1. amorphous Al2O3 between Pt(111) electrodes, Al atom (bonded to 3 O at 1.74 to 1.83 Å and 1 Pt at 2.46 Å; 2.3 Å into the amorphous Al2O3 from the electrode's outer plane) in a stack: r²SCAN ΔSCF (remark: atoms' shifts narrowly missed their lab check; one small model of the interface; the oxide's binding energies are probably too high) Al 2p CEBE (zero at EF, scale calibrated to one measured line) 73.42 eV